| Crystal | Symmetry | System | Theory | Result | observed |
|---|---|---|---|---|---|
| SnGeSe4 | P-42c | - | revTPSS | photon energy at which the absorption coefficient reaches 10 μm⁻¹ 2.187 eV; optical reflectivity at a wavelength of 589 nm 29.39 %; index of refraction at 589 nm 3.319; imaginary part of the refractive index at 589 nm 0.385; index of refraction at 193 nm 1.639; imaginary part of the refractive index at 193 nm 1.909 | - |
| AlB2LuO6 | R-3, #148 | ε_biax = +1.6% in the (0001) plane | hybrid DFT (HSE06) | photon energy at which the absorption coefficient reaches 10 μm⁻¹ 8.079 eV; optical reflectivity at a wavelength of 589 nm 7.013 %; index of refraction at 589 nm 1.720; imaginary part of the refractive index at 589 nm 0.000; index of refraction at 193 nm 1.903; imaginary part of the refractive index at 193 nm 0.000 | - |
| HfS8SnTiZr | P2/m, #10 | - | r2SCAN+rVV10 | photon energy at which the absorption coefficient reaches 10 μm⁻¹ 1.723 eV; optical reflectivity at a wavelength of 589 nm 35.95 %; index of refraction at 589 nm 3.700; imaginary part of the refractive index at 589 nm 1.010; index of refraction at 193 nm 2.429; imaginary part of the refractive index at 193 nm 2.002 | - |
| BaF6Se | C2, #5 | - | DFT-PBEsol | photon energy at which the absorption coefficient reaches 10 μm⁻¹ 4.405 eV; optical reflectivity at a wavelength of 589 nm 8.905 %; index of refraction at 589 nm 1.851; imaginary part of the refractive index at 589 nm 0.000; index of refraction at 193 nm 1.857; imaginary part of the refractive index at 193 nm 0.285 | - |
| magnesium lead oxide (Mg2PbO4) | C2/m, #12 | - | TPSS | photon energy at which the absorption coefficient reaches 10 μm⁻¹ 2.548 eV; optical reflectivity at a wavelength of 589 nm 17.52 %; index of refraction at 589 nm 2.395; imaginary part of the refractive index at 589 nm 0.299; index of refraction at 193 nm 2.161; imaginary part of the refractive index at 193 nm 1.027 | - |
| NaLi2AcP2 | P-3m1 | +1.6% uniaxial strain along [0001], other dimensions held | hybrid DFT (HSE06) | photon energy at which the absorption coefficient reaches 10 μm⁻¹ 2.187 eV; optical reflectivity at a wavelength of 589 nm 31.68 %; index of refraction at 589 nm 3.534; imaginary part of the refractive index at 589 nm 0.368; index of refraction at 193 nm 2.073; imaginary part of the refractive index at 193 nm 2.508 | - |
| W3MoO12 | I4mm | -1.2% uniaxial strain along [100] | GW (G₀W₀@r2SCAN) | photon energy at which the absorption coefficient reaches 10 μm⁻¹ 2.367 eV; optical reflectivity at a wavelength of 589 nm 23.14 %; index of refraction at 589 nm 2.853; index of refraction at 193 nm 1.196; imaginary part of the refractive index at 193 nm 1.357 | - |
| Bi2AsS2 | C2/m | - | hybrid DFT (HSE06) | photon energy at which the absorption coefficient reaches 10 μm⁻¹ 1.675 eV; optical reflectivity at a wavelength of 589 nm 39.41 %; index of refraction at 589 nm 4.253; imaginary part of the refractive index at 589 nm 0.695; index of refraction at 193 nm 1.054; imaginary part of the refractive index at 193 nm 2.319 | - |
| NaYSSe | R3m | - | MGGAC | photon energy at which the absorption coefficient reaches 10 μm⁻¹ 3.743 eV; optical reflectivity at a wavelength of 589 nm 15.66 %; index of refraction at 589 nm 2.310; imaginary part of the refractive index at 589 nm 0.000; index of refraction at 193 nm 2.643; imaginary part of the refractive index at 193 nm 1.220 | - |
| Al2B6N5P3 | P3m1, #156 | uniaxial [1-100] strain of -1% | hybrid DFT (HSE06) | photon energy at which the absorption coefficient reaches 10 μm⁻¹ 4.343 eV; optical reflectivity at a wavelength of 589 nm 19.64 %; index of refraction at 589 nm 2.592; imaginary part of the refractive index at 589 nm 0.017; index of refraction at 193 nm 3.249; imaginary part of the refractive index at 193 nm 0.976 | - |
| radium oxide (RaO) | P6_3/mmc, #194 | - | hybrid DFT (HSE06) | photon energy at which the absorption coefficient reaches 10 μm⁻¹ 4.394 eV; optical reflectivity at a wavelength of 589 nm 12.33 %; index of refraction at 589 nm 2.082; imaginary part of the refractive index at 589 nm 0.000; index of refraction at 193 nm 2.387; imaginary part of the refractive index at 193 nm 0.760 | - |
| As4S3Se2 | C2/c, #15 | uniaxially strained by -3.6% along [100], zero transverse strain | rev-vdW-DF2 | photon energy at which the absorption coefficient reaches 10 μm⁻¹ 1.367 eV; optical reflectivity at a wavelength of 589 nm 43.39 %; index of refraction at 589 nm 4.076; index of refraction at 193 nm 1.536; imaginary part of the refractive index at 193 nm 1.856 | - |
| ThCuNO | P4/nmm | - | BEEF-vdW | photon energy at which the absorption coefficient reaches 10 μm⁻¹ 2.448 eV; optical reflectivity at a wavelength of 589 nm 30.85 %; index of refraction at 589 nm 3.477; imaginary part of the refractive index at 589 nm 0.268; index of refraction at 193 nm 1.816; imaginary part of the refractive index at 193 nm 1.899 | - |
| SSeSnZn | P6_3mc, #186 | - | rev-vdW-DF2 | photon energy at which the absorption coefficient reaches 10 μm⁻¹ 1.918 eV; optical reflectivity at a wavelength of 589 nm 32.47 %; index of refraction at 589 nm 3.466; imaginary part of the refractive index at 589 nm 0.765; index of refraction at 193 nm 1.861; imaginary part of the refractive index at 193 nm 1.967 | - |
| CsCl-type SrTe | - | under 3 GPa pressure | rMGGAC | photon energy at which the absorption coefficient reaches 10 μm⁻¹ 2.412 eV; optical reflectivity at a wavelength of 589 nm 25.21 %; index of refraction at 589 nm 3.015; imaginary part of the refractive index at 589 nm 0.073; index of refraction at 193 nm 1.767; imaginary part of the refractive index at 193 nm 2.113 | SrTe (Fm-3m) at ambient pressure: refractive index 2.46 (at 535 nm) |
| Al4CO4 | Cmc21 | +2.25% shear strain between [010] and [100] | DD-RSH-CAM | photon energy at which the absorption coefficient reaches 10 μm⁻¹ 7.290 eV; optical reflectivity at a wavelength of 589 nm 6.467 %; index of refraction at 589 nm 1.682; imaginary part of the refractive index at 589 nm 0.000; index of refraction at 193 nm 1.939; imaginary part of the refractive index at 193 nm 0.000 | unstrained Al4CO4 (orthorhombic): refractive index 1.985 (at 589 nm, least principal value) |
| GeO3Pd | C2/m, #12 | - | rev-vdW-DF2 | photon energy at which the absorption coefficient reaches 10 μm⁻¹ 3.575 eV; optical reflectivity at a wavelength of 589 nm 18.42 %; index of refraction at 589 nm 2.480; imaginary part of the refractive index at 589 nm 0.222; index of refraction at 193 nm 1.619; imaginary part of the refractive index at 193 nm 0.974 | - |
| Kr | Fm-3m, #225 | under 2 GPa pressure | r2SCAN+D3(BJ) | photon energy at which the absorption coefficient reaches 10 μm⁻¹ 9.031 eV; optical reflectivity at a wavelength of 589 nm 4.695 %; index of refraction at 589 nm 1.553; imaginary part of the refractive index at 589 nm 0.000; index of refraction at 193 nm 1.683; imaginary part of the refractive index at 193 nm 0.000 | Kr (solid, Fm-3m) at ambient pressure: refractive index 1.367 (at 589 nm, 67 K) |
| As2CsMg3PZn | Pmm2, #25 | ε_biax = -1.5% in the (010) plane | SCAN0 | photon energy at which the absorption coefficient reaches 10 μm⁻¹ 3.724 eV; optical reflectivity at a wavelength of 589 nm 21.04 %; index of refraction at 589 nm 2.695; imaginary part of the refractive index at 589 nm 0.000; index of refraction at 193 nm 2.008; imaginary part of the refractive index at 193 nm 2.499 | - |
| nickel tantalum oxide (NiTa2O6) | P-42_1m, #113 | - | DFT (r2SCAN) | photon energy at which the absorption coefficient reaches 10 μm⁻¹ 3.500 eV; optical reflectivity at a wavelength of 589 nm 17.49 %; index of refraction at 589 nm 2.438; imaginary part of the refractive index at 589 nm 0.000; index of refraction at 193 nm 2.016; imaginary part of the refractive index at 193 nm 1.280 | - |
| lead cadmium selenide (Pb3CdSe4) | Amm2, #38 | - | TASK | photon energy at which the absorption coefficient reaches 10 μm⁻¹ 2.368 eV; optical reflectivity at a wavelength of 589 nm 35.33 %; index of refraction at 589 nm 3.928; index of refraction at 193 nm 1.139; imaginary part of the refractive index at 193 nm 1.938 | - |
| MgPb3S2SeTe | I4mm | -0.8% uniaxial strain along [110] | r2SCAN0 | photon energy at which the absorption coefficient reaches 10 μm⁻¹ 2.834 eV; optical reflectivity at a wavelength of 589 nm 31.00 %; index of refraction at 589 nm 3.512; imaginary part of the refractive index at 589 nm 0.000; index of refraction at 193 nm 1.511; imaginary part of the refractive index at 193 nm 2.216 | - |
| Cl2OSe | P2_1/m, #11 | under 1.5 GPa pressure | HSEsol | photon energy at which the absorption coefficient reaches 10 μm⁻¹ 4.311 eV; optical reflectivity at a wavelength of 589 nm 13.21 %; index of refraction at 589 nm 2.142; imaginary part of the refractive index at 589 nm 0.000; index of refraction at 193 nm 1.477; imaginary part of the refractive index at 193 nm 1.181 | - |
| K2PbSnGeSe4 | Cm | - | hybrid DFT (HSE06) | photon energy at which the absorption coefficient reaches 10 μm⁻¹ 1.799 eV; optical reflectivity at a wavelength of 589 nm 30.94 %; index of refraction at 589 nm 3.269; imaginary part of the refractive index at 589 nm 0.842; index of refraction at 193 nm 1.133; imaginary part of the refractive index at 193 nm 1.820 | - |